{"formula": "Cr5S3Cl4", "sg": "Cm", "xc": "r2SCAN+rVV10", "D_calc [g/cm³]": 3.66, "energy relative to the most stable decomposition products [meV per atom]": 34, "E_coh [eV per atom]": 3.91, "density of states at the Fermi energy [per eV per atom]": 0.15}
{"formula": "KMgAs", "sg": "P4/nmm", "xc": "r²SCAN", "D_calc [g/cm³]": 2.87, "energy relative to the most stable decomposition products [meV per atom]": -123}